Simulation summary

According to r2SCAN, monoclinic CGeSi in C2/m, monoclinic has a mean distance from the C site to its 4 nearest neighbours of 1.902 Å.
According to r2SCAN, monoclinic CSi5 in P2/m, monoclinic has a mean distance from the C site to its 4 nearest neighbours of 1.939 Å.